First-principles data

crystal & symmetry & case & method & remark & result \\
\hline
MoSi2-type HfPd2 & - & - & r2SCAN, for the best-conducting or the mean polarisation & above a zero of ε1 at 1.76 eV that is too damped to count & energy of the lowest-lying plasmon mode for the most conducting or the mean polarization 11.04 eV \\
fluorite-type purple gold & - & - & the Boltzmann equation for a metal (r2SCAN, scaled by Ziman's formula, with PBEsol's spin-orbit correction) & - & ρph(77 K) from Ziman's formula (r2SCAN, with any SOC correction) 0.86 uOhm cm \\
trigonal BaCoO2 & P3121, trigonal & - & r2SCAN+U & - & bulk modulus K 91 GPa \\
Sr4N2Se & Pnma & temperature: 300, grain: 20 & Boltzmann equation in PET-MAD, on a structure that the potential relaxed and DFT didn't & - & κC/(κP + κC) at room temperature (phonon BTE, ML potential) 19.50 %; 4ph share of the total scattering rate of heat-carrying phonons at room temperature (phonon BTE with an ML potential) 9.7 %; phonon mean free path at which the normalized cumulative κL reaches 0.5 (BTE with an MLFF, T = 300 K) 8.3 nm; BTE-calculated a-axis lattice thermal conductivity κL at room temperature using a machine learning potential (MLP) 1.35 W/(m·K); bb component of the lattice thermal conductivity tensor at room temperature (BTE with MLIP force constants) 3.00 W/(m·K); lattice thermal conductivity along [001] at room temperature obtained by solving the BTE with MLIP force constants 1.26 W/(m·K) \\